Computed values

reaction NiCp(NO)* → Ni(cyclo[CCHCHCHCH])(NO)* + H* on Al/Ni-terminated NiAl(110) precovered with 12.8 Al per nm², A = 0.94 nm² by harmonic transition-state theory on optB88-vdW//rev-vdW-DF2 (remark: the same calculation in rev-vdW-DF2 missed its lab check on clean surfaces' barriers; the surface itself rearranges; the barrier may be too low, as DFT didn't follow the whole path; may be too fast, as any rise to the separated fragments isn't counted) => log10(k1/s⁻¹), forward step, T = 200 °C -4.6, log10(k1/s⁻¹), forward step, T = 300 °C -1.6, log10(k1/s⁻¹), forward step, T = 400 °C 0.5, log10 of the reactive sticking coefficient at 300 °C 0.0
reaction MoO(acac)2* → Mo(acac)2* + O* on Mo(111), acac: acetylacetonate by harmonic transition-state theory on RPBE//rev-vdW-DF2 => log10(k1/s⁻¹), forward step, T = 200 °C 6.3, log10(k1/s⁻¹), forward step, T = 300 °C 7.4, log10(k1/s⁻¹), forward step, T = 400 °C 8.2, log₁₀(k_−1/s⁻¹), reverse step, per site with θ = 1 for each reacting adsorbate, T = 300 °C 7.1
the reaction Ir(EtCp)(chd)* → Ir(cyclo[CH2CHCHCHCHCH])(EtCp)* + H* on Ir(111) precovered with 1.2 (EtCp) per nm², 1.61 nm² cell, chd: 1,3-cyclohexadiene by harmonic transition-state theory on optB88-vdW//rev-vdW-DF2 (remark: the same calculation in rev-vdW-DF2 missed its lab check on clean surfaces' barriers; may be too fast, as any rise to the separated fragments isn't counted) => log10(k1/s⁻¹), forward step, T = 200 °C 6.8, log10(k1/s⁻¹), forward step, T = 300 °C 8.0, log10(k1/s⁻¹), forward step, T = 400 °C 8.9
the reaction RhCp(CO)2* + O* → RhCp(CO)* + CO2* on Rh(100) by harmonic transition-state theory on r2SCAN+rVV10//rev-vdW-DF2 (remark: the same calculation in rev-vdW-DF2 missed its lab check on barriers; an adsorbate's ring lies on the surface, and has nearly left its metal; only an estimate, as no saddle converged) => log10 of the forward rate constant in s⁻¹ at 200 °C, per site at unit coverages -1.5, log10 of the forward rate constant in s⁻¹ at 300 °C, per site at unit coverages 0.9, log10 of the forward rate constant in s⁻¹ at 400 °C, per site at unit coverages 2.6
formation of Ru(CO)₃* and CO* from Ru(CO)₄* on the (0001) facet of Ru already carrying 7.9 CO* per nm², A = 1.02 nm² by harmonic transition-state theory on optB88-vdW//rev-vdW-DF2 (remark: the same calculation in rev-vdW-DF2 missed its lab check on clean surfaces' barriers; a ligand is bound by another atom than usual; only an estimate, as no saddle converged; may be too fast, as any rise to the separated fragments isn't counted) => log10(k1/s⁻¹), forward step, T = 200 °C 9.6, log10(k1/s⁻¹), forward step, T = 300 °C 10.1, log10(k1/s⁻¹), forward step, T = 400 °C 10.4
Ni(CH₂CHCH₂)₂(a) → Ni(CH₂CHCH₂)(CH₂CHCH)(a) + H(a) on the Al-terminated (101̄1) face of Ni₂Al₃ by harmonic transition-state theory on RPBE//rev-vdW-DF2 => log10(k1/s⁻¹), forward step, T = 200 °C 4.5, log10(k1/s⁻¹), forward step, T = 300 °C 6.0, log10(k1/s⁻¹), forward step, T = 400 °C 7.0, log₁₀(k_−1/s⁻¹), reverse step, per site with θ = 1 for each reacting adsorbate, T = 300 °C 0.1, log10 of the reactive sticking coefficient at 300 °C 0.0